Calculated properties

Calculations on orthorhombic NaBa$_{3}$Nd$_{3}$Si$_{6}$O$_{20}$ [Ama2] with r²SCAN (remark: 4f levels left out) yield a computed smallest valence-to-conduction band separation at the same k-point of 5.33 eV. With HSE06, we obtain for DL-alanine (C$_{3}$H$_{7}$NO$_{2}$) a computed smallest valence-to-conduction band separation at the same k-point of 6.95 eV and a computed electronic band gap E$_{g}$ with SOC included of 6.93 eV. Calculations on orthorhombic RbSi$_{2}$O$_{4}$(OH) [Pna2$_{1}$] with HSE06 yield a computed smallest valence-to-conduction band separation at the same k-point of 6.72 eV and a computed electronic band gap E$_{g}$ with SOC included of 6.72 eV. With HSE06, we obtain for EuGdV2O8 [I-4m2] a computed smallest valence-to-conduction band separation at the same k-point of 3.46 eV. With HSE06, we obtain for Y2MgPdO6 [R-3] a computed smallest valence-to-conduction band separation at the same k-point of 3.70 eV and a computed electronic band gap E$_{g}$ with SOC included of 3.71 eV. Calculations on tetragonal Tl$_{2}$AsOF$_{5}$ [I4mm] with HSE06 yield a computed smallest valence-to-conduction band separation at the same k-point of 4.55 eV, a computed electronic band gap E$_{g}$ with SOC included of 4.38 eV and a computed lowest direct energy gap with spin–orbit effects of 4.38 eV. With r²SCAN+rVV10, we obtain for trigonal NaTmMgCl$_{6}$ [P$\bar{3}$1c] (remark: 4f levels left out) a computed smallest valence-to-conduction band separation at the same k-point of 5.89 eV. With HSE06, we obtain for monoclinic C$_{4}$H$_{8}$N$_{2}$O$_{6}$U [C2/c] a computed smallest valence-to-conduction band separation at the same k-point of 3.17 eV, a computed electronic band gap E$_{g}$ with SOC included of 2.99 eV and a computed lowest direct energy gap with spin–orbit effects of 2.99 eV. With HSE06, we obtain for CoFeP2O7 [P1] a computed smallest valence-to-conduction band separation at the same k-point of 3.76 eV. With HSE06, we obtain for PH2F3 [Cmc21] a computed smallest valence-to-conduction band separation at the same k-point of 8.60 eV and a computed electronic band gap E$_{g}$ with SOC included of 8.56 eV. With HSE06, we obtain for monoclinic GeNb$_{2}$O$_{6}$ [C2/c] a computed smallest valence-to-conduction band separation at the same k-point of 2.80 eV and a computed electronic band gap E$_{g}$ with SOC included of 2.73 eV. Calculations on C11H15LaO10 [P-1] with HSE06 yield a computed smallest valence-to-conduction band separation at the same k-point of 4.02 eV and a computed electronic band gap E$_{g}$ with SOC included of 4.02 eV. Calculations on monoclinic ordered Ge$_{0.3125}$Si$_{0.6875}$ [Cm] with HSE06 yield a computed smallest valence-to-conduction band separation at the same k-point of 1.12 eV and a computed electronic band gap E$_{g}$ with SOC included of 1.02 eV. With HSE06, we obtain for Pb2MgWO6 [Pnma] a computed smallest valence-to-conduction band separation at the same k-point of 3.46 eV, a computed electronic band gap E$_{g}$ with SOC included of 3.40 eV and a computed lowest direct energy gap with spin–orbit effects of 3.40 eV. With HSE06, we obtain for hexagonal Sr$_{3}$TaN$_{3}$ [P6$_{3}$/m] a computed smallest valence-to-conduction band separation at the same k-point of 1.52 eV, a computed electronic band gap E$_{g}$ with SOC included of 1.47 eV and a computed lowest direct energy gap with spin–orbit effects of 1.52 eV. Calculations on Na2NpSe3 [C2/m] with r²SCAN+rVV10 yield a computed smallest valence-to-conduction band separation at the same k-point of 1.18 eV and a computed electronic band gap E$_{g}$ with SOC included of 1.02 eV.